Simulation summary

compound	space group	method	result
Ag₂PdPt₅	#71	r2SCAN	average bond length from Pt to its 12 closest atoms 2.804 Å
CoCu₁₀Pt	#12	r2SCAN	average bond length from Pt to its 12 closest atoms 2.582 Å; average bond length from Co to its 12 closest atoms 2.560 Å
NbNiPt	#15	PBEsol	average bond length from Pt to its 12 closest atoms 2.720 Å; average bond length from Ni to its 12 closest atoms 2.713 Å
IrPtAg2Cu6	Pm	r2SCAN	average bond length from Pt to its 12 closest atoms 2.671 Å; average bond length from Ir to its 12 closest atoms 2.663 Å
Pd5PtAg2	Immm	r2SCAN	average bond length from Pt to its 12 closest atoms 2.794 Å
Ag₂Au₂PdPtY₂	#21	PBEsol	average bond length from Pt to its 12 closest atoms 2.950 Å
Bi₂NiPd₈Pt	#12	r2SCAN	average bond length from Pt to its 12 closest atoms 2.853 Å; average bond length from Ni to its 12 closest atoms 2.803 Å